Simulation summary

Q: What does hybrid DFT (HSE06) give for CaScAu4 [P4/mmm, tetragonal] (remark: doubtful: it includes the strain energy of another functional's geometry)?
A: The ΔE_f is -0.70 eV per atom.

Q: What does DFT (PBEsol) give for a neutral palladium vacancy defect (VPd) (9-fold site) in MgZrPd [P31m, trigonal] (27-site supercell) (remark: doubtful: the average over energy may be far from the value at the Fermi level itself, and can even change the other way)?
A: The density of states within about 0.4 eV of the Fermi energy is 0.886 states/eV per atom.

Task: estimate the hybrid DFT (HSE06) result for a (001) film of Pd2Te (about 12 Å thick, with Ag for the outermost Pd).
Answer: density of states within about 0.2 eV of the Fermi energy 0.430 states/eV per atom

Q: What does SCAN+rVV10 give for Ba3Si2GeO9 [R-3m]?
A: The hole effective mass m_h* harmonically averaged over directions is 1.630 m₀.

Task: estimate the PET-OMat-S (machine-learned potential) result for VW3C4 [Fmm2].
Answer: cell volume per atom 10.2 Å³ per atom

Q: What does mBEEF give for the (100) surface of CaMnSb2 [P4/nmm] (10.7 Å film) (remark: not the ground state; doubtful: it includes the strain energy of another functional's geometry)?
A: The surface formation energy is 0.90 J/m².

Task: estimate the HSE06+D3(BJ) result for a substitutional phosphorus impurity at the selenium site (PSe) (site 3 of 5) in ordered HfSe1.25Te0.75 [P3m1, trigonal] (1 out of 15) (remark: doubtful: the average over energy may be far from the value at the Fermi level itself, and can even change the other way).
Answer: density of states within about 0.4 eV of the Fermi energy 0.085 states/eV per atom

Q: What does r2SCAN+SOC give for V5Cu [C2/m, monoclinic]?
A: The density of states within about 0.4 eV of the Fermi energy is 1.119 states/eV per atom.

Q: What does DFT (PBEsol) give for the (110) face of IrPt8 [I4/mmm, tetragonal] (thickness t = 5.9 Å)?
A: The theoretical bandgap energy is 0.00 eV.

Task: estimate the v2-sregTM result for the (100) face of ZrCoSi [P4/nmm, tetragonal] (thickness t = 16.7 Å).
Answer: vacuum work function 3.96 eV

Q: What does DFT (r2SCAN) give for Zr4V2C3N3 [P3m1, trigonal]?
A: The density of states within about 0.4 eV of the Fermi energy is 0.351 states/eV per atom, the near-E_F spin polarization is 23.96 % and the maximum local spin moment is 1.596 μB.

Task: estimate the hybrid DFT (HSE06) result for the (110) surface of GaAl4N5 [I4/m] (13.7 Å film).
Answer: theoretical min. direct gap 3.637 eV

Q: What does HISS give for the (0001) face of VNi3 [P63/mmc, hexagonal] (thickness t = 8.2 Å)?
A: The theoretical bandgap energy is 0.00 eV.

Q: What does hybrid DFT (HSE06) give for Ba4Au3 [P-1, triclinic]?
A: The density of states within about 0.2 eV of the Fermi energy is 0.590 states/eV per atom.

Task: estimate the hybrid DFT (HSE06) result for a substitutional arsenic impurity at the tin site (AsSn) in RhSn2 [I4/mcm, tetragonal] (1 out of 16) (remark: doubtful: it includes the strain energy of another functional's geometry).
Answer: energy of substitution 0.55 eV

Task: estimate the r2SCAN+D3(BJ) result for Ag2BiSbO2S2 [Imma, orthorhombic].
Answer: ΔE_f -0.74 eV per atom

Task: estimate the hybrid DFT (HSE06) result for the (110) surface of Co4PdAl5 [P4/mmm] (7.9 Å film) (remark: doubtful: it includes the strain energy of another functional's geometry).
Answer: surface formation energy 2.36 J/m²

Q: What does DFT (r2SCAN) give for a neutral lead vacancy defect (VPb) (site 2 of 2) in Pb4GeTe5 [C2/m, monoclinic] (30-site supercell)?
A: The mean radial displacement of the defect's first coordination shell (positive outward) is -0.011 Å and the maximum host-atom displacement is 0.341 Å.

Q: What does hybrid DFT (HSE06) give for the (0001) face of Sr3RhN3 [P63/m, hexagonal] (thickness t = 7.9 Å)?
A: The vacuum work function is 3.01 eV.

Task: estimate the DFT (r2SCAN) result for the (100) surface of CsPb2F5 [I4/mmm] (9.4 Å film) (remark: doubtful: the cells may differ in a second way, such as a distortion that only some of them made, so their differences needn't come from the stated change).
Answer: surface formation energy 0.17 J/m²

Task: estimate the mBEEF result for ZnTaNbN4 [Imma, orthorhombic].
Answer: electron effective mass m* 0.18 m₀

Task: estimate the DFT (PBEsol) result for In4GaAl3Sb8 [P1].
Answer: theoretical largest spacing between adjacent energy levels near the Fermi level 0.248 eV and theoretical electronic gap between occupied and empty levels 0.248 eV

Q: What does HSEsol give for TiCu2Ag6 [Immm, orthorhombic]?
A: The theoretical bandgap energy is 0.00 eV.

Q: What does PET-OMAD-S (machine-learned potential) give for a neutral Ga-on-Ca antisite in CaPtGa [P-6m2] (36-atom cell, from the pure elements)?
A: The formation enthalpy is 1.08 eV.